First-principles data

| formula | case | theory | remark | log10(equilibrium coverage) of the molecularly adsorbed species at 250 °C, as a fraction of sites and with reactions neglected |
|---|---|---|---|---|
| methylated a-SiO$_2$ slab modeling SiOCH, bearing 2.8 Si-CH$_3$ groups and 1.4 OH groups per nm² | RuO4 adsorbed on a full inhibitor layer of butanoic acid (bound by nPrCOOH + OH* → C4H7O2* + H2O; 0.7 per nm²), 1.45 nm² slab cell, gas phase at 10 Pa | transition-state theory on rev-vdW-DF2//r2SCAN+rVV10 | not checked against measurements; one patch of a glass that a learned potential made; the slab may have a lower form; with estimated vibrations | -9.6 |